DFT results

Calculations on Ru interstitial impurity inside a free-standing trigonal-prismatic (2H) WSe2 monolayer with r2SCAN+rVV10 yield a stable charge state at midgap Fermi level of 0.00 e.